Relaxed structures from a DFT study of Tl on Si's site at the Lomer edge dislocation in Si (Fd-3m)

They can include metastable forms and reference structures, such as a clean host or a free molecule. Learned potentials proposed many of the starting structures, and made any amorphous part.

The defect in the dipole's cell (Si559Tl, charge -1), relaxed in r2SCAN:
560
Lattice="19.118 -19.3038 -1.9265 19.1181 19.3038 1.9234 0 0 15.3992" pbc="T T T"
Si 19.198 -17.25 -0.001
Si 21.214 -15.869 -0.001
Si 17.396 -15.834 0.002
Si 15.893 -11.678 -0.001
Si 19.628 -11.739 -0.002
Si 23.46 -11.747 0.006
Si 12.127 -11.552 -0.002
Si 25.433 -10.39 0.009
Si 10.194 -10.289 -0.001
Si 14.05 -10.29 -0.001
Si 17.782 -10.318 -0.001
Si 21.55 -10.347 -0.002
Si 8.273 -6.471 -0.001
Si 12.115 -6.47 -0.001
Si 15.826 -6.308 -0.001
Si 19.532 -6.193 -0.002
Si 23.399 -6.166 -0.005
Si 27.356 -6.026 -0.016
Si 31.268 -6.027 -0.016
Si 10.193 -5.237 -0.001
Si 6.489 -5.022 -0.001
Si 13.898 -5.022 -0.001
Si 17.579 -4.815 -0.002
Si 21.397 -4.806 -0.003
Si 25.291 -4.737 -0.005
Si 33.333 -4.738 -0.005
Si 29.312 -4.532 0.013
Si 9.002 -1.244 -0.001
Si 11.385 -1.244 0
Si 5.41 -0.765 0
Si 14.976 -0.764 -0.001
Si 1.54 -0.709 0
Si 18.848 -0.709 -0.001
Si 22.722 -0.666 -0.003
Si 35.903 -0.666 -0.004
Si 26.633 -0.518 0.012
Si 31.993 -0.518 0.012
Si 18.846 -18.594 1.923
Si 17.585 -14.477 1.924
Si 21.391 -14.502 1.926
Si 19.534 -13.103 1.924
Si 23.389 -13.145 1.928
Si 15.826 -12.99 1.924
Si 10.194 -9.009 1.924
Si 14.051 -9.006 1.924
Si 17.784 -8.982 1.924
Si 21.553 -8.954 1.923
Si 25.451 -8.935 1.92
Si 29.312 -8.923 1.919
Si 8.261 -7.746 1.924
Si 12.126 -7.745 1.924
Si 15.895 -7.621 1.924
Si 19.629 -7.561 1.923
Si 23.471 -7.568 1.921
Si 27.377 -7.475 1.914
Si 10.193 -3.992 1.924
Si 6.582 -3.721 1.924
Si 13.805 -3.721 1.924
Si 17.39 -3.459 1.923
Si 21.218 -3.435 1.922
Si 25.165 -3.34 1.921
Si 33.46 -3.341 1.921
Si 29.313 -3.116 1.941
Si 8.505 -2.477 1.924
Si 11.882 -2.478 1.924
Si 4.984 -2.099 1.925
Si 15.402 -2.098 1.923
Si 19.2 -2.053 1.923
Si 23.058 -2.019 1.922
Si 35.566 -2.019 1.921
Si 27.056 -1.887 1.923
Si 31.569 -1.888 1.923
Si 7.938 1.895 1.925
Si 12.448 1.895 1.925
Si 3.937 2.02 1.925
Si 16.451 2.021 1.924
Si 20.308 2.054 1.924
Si 24.094 2.111 1.93
Si 34.532 2.112 1.929
Si 27.626 2.485 1.923
Si 30.999 2.484 1.924
Si 10.193 3.11 1.925
Si 6.042 3.342 1.925
Si 14.344 3.341 1.925
Si 18.292 3.435 1.925
Si 22.111 3.469 1.927
Si 25.701 3.725 1.925
Si 32.924 3.725 1.924
Si 29.313 4.001 1.926
Si 8.257 7.481 1.926
Si 12.131 7.48 1.926
Si 16.046 7.556 1.932
Si 19.879 7.564 1.924
Si 23.613 7.625 1.923
Si 27.38 7.751 1.923
Si 10.194 8.929 1.919
Si 14.072 8.913 1.935
Si 17.956 8.955 1.925
Si 21.724 8.985 1.924
Si 25.456 9.013 1.923
Si 23.679 12.996 1.923
Si 16.107 13.137 1.922
Si 19.974 13.11 1.923
Si 18.109 14.498 1.923
Si 21.926 14.488 1.923
Si 19.196 -17.253 3.848
Si 21.21 -15.874 3.848
Si 17.395 -15.834 3.844
Si 15.894 -11.678 3.849
Si 19.63 -11.738 3.849
Si 23.469 -11.734 3.848
Si 12.127 -11.551 3.849
Si 25.449 -10.366 3.848
Si 10.194 -10.289 3.849
Si 14.051 -10.29 3.849
Si 17.784 -10.318 3.849
Si 21.553 -10.345 3.848
Si 8.272 -6.471 3.849
Si 12.115 -6.47 3.849
Si 15.827 -6.308 3.849
Si 19.533 -6.193 3.848
Si 23.4 -6.166 3.848
Si 27.353 -6.035 3.847
Si 31.272 -6.035 3.847
Si 10.193 -5.237 3.849
Si 6.489 -5.022 3.849
Si 13.899 -5.022 3.849
Si 17.58 -4.815 3.848
Si 21.397 -4.806 3.848
Si 25.291 -4.737 3.847
Si 33.333 -4.738 3.848
Si 29.312 -4.567 3.848
Si 9.002 -1.244 3.849
Si 11.385 -1.245 3.849
Si 5.409 -0.766 3.85
Si 14.977 -0.765 3.848
Si 1.538 -0.71 3.85
Si 18.85 -0.71 3.848
Si 22.723 -0.667 3.848
Si 35.901 -0.666 3.847
Si 26.661 -0.541 3.848
Si 31.964 -0.541 3.847
Si 7.544 0.544 3.849
Si 12.842 0.544 3.849
Si 3.602 0.667 3.85
Si 16.785 0.667 3.848
Si 20.66 0.71 3.848
Si 24.527 0.772 3.848
Si 34.098 0.773 3.847
Si 28.121 1.248 3.847
Si 30.504 1.248 3.848
Si 21.922 4.825 3.849
Si 25.609 5.028 3.848
Si 33.016 5.028 3.847
Si 29.313 5.249 3.848
Si 19.973 6.2 3.85
Si 23.68 6.313 3.848
Si 27.39 6.479 3.848
Si 31.235 6.479 3.847
Si 17.953 10.348 3.849
Si 21.721 10.322 3.848
Si 25.455 10.296 3.848
Si 14.055 10.368 3.846
Si 16.035 11.735 3.848
Si 19.876 11.742 3.848
Si 23.611 11.683 3.848
Si 12.129 11.828 3.841
Si 22.115 15.844 3.848
Si 18.288 15.869 3.848
Si 20.306 17.251 3.848
Si 10.193 4.57 3.851
Si 6.169 4.739 3.85
Si 14.218 4.738 3.85
Si 18.115 4.802 3.852
Si 8.232 6.034 3.85
Si 12.155 6.034 3.85
Si 16.115 6.159 3.855
Si 18.846 -18.596 5.774
Si 17.579 -14.484 5.773
Si 21.39 -14.502 5.77
Si 19.53 -13.107 5.772
Si 23.389 -13.145 5.767
Si 15.825 -12.992 5.773
Si 10.194 -9.009 5.774
Si 14.051 -9.007 5.774
Si 17.784 -8.982 5.774
Si 21.553 -8.954 5.773
Si 25.451 -8.934 5.775
Si 29.312 -8.923 5.776
Si 8.261 -7.745 5.774
Si 12.126 -7.745 5.774
Si 15.895 -7.621 5.774
Si 19.629 -7.561 5.773
Si 23.471 -7.568 5.774
Si 27.377 -7.475 5.78
Si 10.193 -3.992 5.774
Si 6.582 -3.721 5.774
Si 13.806 -3.721 5.774
Si 17.39 -3.459 5.773
Si 21.218 -3.435 5.773
Si 25.165 -3.34 5.773
Si 33.46 -3.341 5.774
Si 29.313 -3.118 5.756
Si 8.505 -2.477 5.774
Si 11.882 -2.478 5.774
Si 4.984 -2.099 5.775
Si 15.402 -2.098 5.773
Si 19.2 -2.053 5.773
Si 23.059 -2.019 5.774
Si 35.566 -2.019 5.772
Si 27.057 -1.888 5.773
Si 31.568 -1.888 5.772
Si 7.939 1.893 5.774
Si 12.448 1.893 5.774
Si 3.937 2.019 5.774
Si 16.451 2.02 5.773
Si 20.31 2.051 5.773
Si 24.094 2.111 5.766
Si 34.531 2.112 5.765
Si 27.626 2.485 5.771
Si 30.999 2.484 5.773
Si 10.193 3.108 5.774
Si 6.043 3.34 5.774
Si 14.344 3.34 5.774
Si 18.295 3.43 5.774
Si 22.112 3.468 5.77
Si 25.701 3.725 5.771
Si 32.924 3.725 5.771
Si 29.313 4.001 5.77
Si 8.258 7.485 5.774
Si 12.129 7.485 5.774
Si 16.036 7.569 5.774
Si 19.877 7.565 5.775
Si 23.611 7.626 5.773
Si 27.379 7.752 5.773
Si 10.194 8.932 5.774
Si 14.056 8.937 5.774
Si 17.953 8.957 5.775
Si 21.722 8.986 5.773
Si 25.455 9.013 5.773
Si 23.678 12.995 5.773
Si 16.106 13.137 5.774
Si 19.972 13.11 5.774
Si 18.108 14.498 5.774
Si 21.925 14.488 5.773
Si 19.195 -17.251 7.698
Si 21.212 -15.87 7.697
Si 17.389 -15.841 7.698
Si 15.893 -11.68 7.698
Si 19.627 -11.74 7.697
Si 23.46 -11.747 7.689
Si 12.126 -11.555 7.698
Si 25.434 -10.39 7.687
Si 10.194 -10.291 7.699
Si 14.05 -10.292 7.698
Si 17.782 -10.319 7.698
Si 21.549 -10.348 7.696
Si 8.273 -6.471 7.699
Si 12.115 -6.47 7.699
Si 15.826 -6.308 7.699
Si 19.532 -6.193 7.698
Si 23.399 -6.165 7.7
Si 27.356 -6.027 7.71
Si 31.268 -6.026 7.71
Si 10.193 -5.237 7.699
Si 6.49 -5.022 7.699
Si 13.898 -5.022 7.699
Si 17.579 -4.815 7.698
Si 21.397 -4.806 7.699
Si 25.292 -4.737 7.699
Si 33.333 -4.738 7.7
Si 29.312 -4.532 7.685
Si 9.002 -1.244 7.698
Si 11.384 -1.244 7.699
Si 5.41 -0.765 7.699
Si 14.976 -0.765 7.698
Si 1.539 -0.709 7.699
Si 18.849 -0.71 7.698
Si 22.722 -0.667 7.699
Si 35.902 -0.667 7.698
Si 26.632 -0.518 7.683
Si 31.994 -0.518 7.682
Si 7.544 0.544 7.699
Si 12.842 0.544 7.699
Si 3.602 0.667 7.699
Si 16.785 0.667 7.698
Si 20.659 0.709 7.698
Si 24.516 0.784 7.685
Si 34.11 0.785 7.684
Si 28.12 1.247 7.693
Si 30.505 1.246 7.694
Si 10.193 4.57 7.697
Si 6.169 4.739 7.698
Si 14.219 4.738 7.698
Si 18.116 4.802 7.696
Si 21.927 4.818 7.699
Si 25.608 5.025 7.697
Si 33.016 5.026 7.696
Si 29.313 5.243 7.696
Si 8.232 6.034 7.698
Si 12.155 6.034 7.698
Si 16.116 6.159 7.694
Si 19.976 6.196 7.698
Si 23.68 6.312 7.697
Si 27.391 6.475 7.697
Si 31.234 6.476 7.696
Si 17.953 10.348 7.7
Si 21.722 10.322 7.698
Si 25.455 10.296 7.699
Si 14.055 10.369 7.702
Si 16.035 11.735 7.701
Si 19.876 11.742 7.699
Si 23.611 11.683 7.698
Si 12.129 11.829 7.707
Si 22.115 15.844 7.698
Si 18.288 15.869 7.699
Si 20.306 17.25 7.698
Si 29.313 -2.961 9.492
Si 18.842 -18.595 9.623
Si 17.579 -14.485 9.623
Si 21.392 -14.5 9.622
Si 19.53 -13.107 9.623
Si 23.391 -13.141 9.621
Si 15.825 -12.993 9.623
Si 10.194 -9.011 9.623
Si 14.049 -9.008 9.623
Si 17.78 -8.983 9.623
Si 21.549 -8.956 9.621
Si 25.434 -8.963 9.602
Si 29.312 -8.923 9.627
Si 8.262 -7.746 9.624
Si 12.125 -7.746 9.623
Si 15.892 -7.621 9.623
Si 19.624 -7.562 9.623
Si 23.466 -7.572 9.623
Si 27.339 -7.515 9.616
Si 10.193 -3.991 9.624
Si 6.583 -3.72 9.624
Si 13.805 -3.72 9.623
Si 17.389 -3.458 9.623
Si 21.219 -3.433 9.623
Si 25.18 -3.341 9.625
Si 33.446 -3.342 9.626
Si 8.505 -2.477 9.623
Si 11.882 -2.477 9.624
Si 4.985 -2.098 9.624
Si 15.402 -2.097 9.623
Si 19.2 -2.053 9.623
Si 23.067 -2.023 9.623
Si 35.557 -2.023 9.622
Si 27.06 -1.858 9.587
Si 31.565 -1.857 9.586
Si 7.938 1.895 9.624
Si 12.449 1.895 9.624
Si 3.936 2.02 9.624
Si 16.452 2.02 9.623
Si 20.311 2.052 9.623
Si 24.103 2.101 9.623
Si 34.522 2.102 9.621
Si 27.626 2.482 9.619
Si 30.999 2.481 9.62
Si 10.193 3.11 9.623
Si 6.042 3.341 9.623
Si 14.345 3.341 9.623
Si 18.294 3.434 9.623
Si 22.118 3.462 9.624
Si 25.702 3.723 9.621
Si 32.923 3.724 9.62
Si 29.313 3.998 9.62
Si 8.257 7.481 9.622
Si 12.131 7.481 9.622
Si 16.046 7.556 9.616
Si 19.88 7.563 9.623
Si 23.613 7.624 9.623
Si 27.38 7.748 9.622
Si 10.194 8.929 9.628
Si 14.072 8.914 9.613
Si 17.957 8.954 9.623
Si 21.724 8.984 9.623
Si 25.456 9.011 9.623
Si 23.68 12.996 9.623
Si 16.107 13.138 9.626
Si 19.974 13.11 9.624
Si 18.109 14.498 9.624
Si 21.926 14.488 9.623
Si 19.196 -17.251 11.547
Si 21.212 -15.87 11.547
Si 17.389 -15.841 11.547
Si 15.893 -11.68 11.548
Si 19.628 -11.74 11.547
Si 23.466 -11.739 11.547
Si 12.126 -11.555 11.548
Si 25.443 -10.375 11.547
Si 10.194 -10.291 11.548
Si 14.05 -10.292 11.548
Si 17.782 -10.319 11.548
Si 21.55 -10.346 11.547
Si 8.275 -6.471 11.549
Si 12.113 -6.471 11.548
Si 15.818 -6.309 11.548
Si 19.513 -6.194 11.547
Si 23.361 -6.162 11.547
Si 27.22 -6.135 11.547
Si 31.405 -6.136 11.548
Si 10.193 -5.237 11.549
Si 6.495 -5.021 11.549
Si 13.893 -5.021 11.548
Si 17.567 -4.815 11.548
Si 21.37 -4.808 11.547
Si 25.252 -4.759 11.547
Si 33.373 -4.761 11.547
Tl 29.314 -4.558 11.545
Si 9.002 -1.244 11.549
Si 11.385 -1.244 11.549
Si 5.409 -0.765 11.549
Si 14.978 -0.764 11.548
Si 1.536 -0.709 11.549
Si 18.852 -0.709 11.548
Si 22.73 -0.669 11.548
Si 35.895 -0.668 11.546
Si 26.672 -0.543 11.547
Si 31.954 -0.543 11.546
Si 7.544 0.545 11.549
Si 12.842 0.545 11.549
Si 3.6 0.667 11.549
Si 16.787 0.667 11.548
Si 20.663 0.709 11.548
Si 24.537 0.767 11.548
Si 34.089 0.767 11.546
Si 28.122 1.252 11.546
Si 30.503 1.251 11.548
Si 10.193 4.571 11.548
Si 6.168 4.739 11.548
Si 14.219 4.738 11.548
Si 18.114 4.804 11.548
Si 21.928 4.818 11.548
Si 25.609 5.023 11.547
Si 33.015 5.024 11.547
Si 29.313 5.241 11.547
Si 8.23 6.034 11.548
Si 12.157 6.034 11.548
Si 16.113 6.162 11.548
Si 19.976 6.196 11.548
Si 23.681 6.31 11.547
Si 27.391 6.474 11.547
Si 31.233 6.474 11.546
Si 14.072 10.341 11.529
Si 17.957 10.347 11.547
Si 21.725 10.32 11.547
Si 25.457 10.295 11.547
Si 16.04 11.731 11.549
Si 19.881 11.741 11.549
Si 23.614 11.682 11.548
Si 12.165 11.789 11.543
Si 22.116 15.845 11.548
Si 18.288 15.871 11.549
Si 20.305 17.251 11.547
Si 18.847 -18.594 13.473
Si 17.58 -14.484 13.472
Si 21.392 -14.499 13.472
Si 19.531 -13.107 13.472
Si 23.392 -13.14 13.473
Si 15.826 -12.992 13.473
Si 10.194 -9.01 13.473
Si 14.049 -9.008 13.473
Si 17.781 -8.983 13.473
Si 21.549 -8.955 13.473
Si 25.433 -8.963 13.493
Si 29.311 -8.923 13.467
Si 8.262 -7.746 13.474
Si 12.125 -7.745 13.473
Si 15.892 -7.621 13.473
Si 19.624 -7.562 13.472
Si 23.466 -7.571 13.471
Si 27.338 -7.515 13.478
Si 10.193 -3.991 13.474
Si 6.583 -3.72 13.474
Si 13.805 -3.72 13.473
Si 17.389 -3.457 13.473
Si 21.218 -3.433 13.472
Si 25.179 -3.341 13.468
Si 33.446 -3.343 13.468
Si 8.505 -2.477 13.474
Si 11.882 -2.477 13.474
Si 4.985 -2.098 13.475
Si 15.402 -2.097 13.473
Si 19.2 -2.052 13.473
Si 23.067 -2.023 13.472
Si 35.557 -2.023 13.471
Si 27.059 -1.858 13.506
Si 31.566 -1.858 13.507
Si 7.938 1.895 13.474
Si 12.449 1.895 13.474
Si 3.936 2.02 13.474
Si 16.452 2.021 13.473
Si 20.311 2.053 13.472
Si 24.103 2.101 13.473
Si 34.522 2.102 13.471
Si 27.626 2.482 13.474
Si 30.999 2.481 13.475
Si 10.193 3.11 13.474
Si 6.042 3.342 13.474
Si 14.345 3.341 13.474
Si 18.294 3.434 13.473
Si 22.118 3.462 13.473
Si 25.702 3.723 13.474
Si 32.923 3.723 13.473
Si 29.313 3.998 13.474
Si 8.256 7.481 13.474
Si 12.131 7.481 13.474
Si 16.039 7.564 13.473
Si 19.879 7.564 13.473
Si 23.613 7.624 13.472
Si 27.38 7.749 13.472
Si 10.193 8.925 13.474
Si 14.062 8.928 13.474
Si 17.955 8.956 13.473
Si 21.724 8.985 13.473
Si 25.456 9.011 13.473
Si 23.688 12.995 13.472
Si 16.147 13.141 13.474
Si 19.993 13.109 13.473
Si 18.136 14.496 13.473
Si 21.939 14.488 13.473
Si 29.313 -2.964 13.601
Si 7.545 0.545 15.399
Si 12.842 0.545 15.399
Si 3.602 0.667 15.4
Si 16.785 0.668 15.398
Si 20.658 0.71 15.398
Si 24.516 0.784 15.41
Si 34.11 0.784 15.409
Si 28.12 1.247 15.4
Si 30.505 1.247 15.401
Si 10.193 4.571 15.399
Si 6.168 4.739 15.399
Si 14.219 4.738 15.399
Si 18.114 4.805 15.398
Si 21.927 4.819 15.398
Si 25.608 5.025 15.398
Si 33.016 5.026 15.397
Si 29.313 5.243 15.399
Si 8.23 6.034 15.399
Si 12.156 6.034 15.399
Si 16.113 6.163 15.399
Si 19.976 6.196 15.398
Si 23.68 6.312 15.398
Si 27.391 6.475 15.398
Si 31.234 6.476 15.397
Si 14.072 10.34 15.419
Si 17.957 10.347 15.399
Si 21.725 10.321 15.398
Si 25.457 10.295 15.397
Si 16.04 11.732 15.398
Si 19.881 11.741 15.398
Si 23.614 11.682 15.397
Si 12.167 11.788 15.405
Si 22.116 15.845 15.398
Si 18.288 15.871 15.398
Si 20.305 17.251 15.398
